We ran HSE06 hybrid DFT on CsVO3 (cesium vanadium trioxide) (Pbcm, orthorhombic) (r2SCAN-optimized structure) and found that its calculated band-gap energy is 4.70 eV. In the lab, it shows an optical gap of 3.37 eV (powder, indirect, Tauc plot). We ran G0W0@r²SCAN on CaWO4 (calcium wolframate) (I41/a, tetragonal) (r2SCAN-optimized structure) and found that its calculated Eg (direct) is 6.65 eV. We ran GGA-PBEsol on barringerite (diiron phosphide) (remark: in its own antiferromagnetic order) and found that its magnetization M is 0.00 μ_B/atom. Experiment gives Fe2P (P-62m) a saturation moment per atom of 0.98 μB (hexagonal). When barite-type barium chromate(VI) is calculated with r2SCAN meta-GGA, the cohesion energy is 5.38 eV atom⁻¹.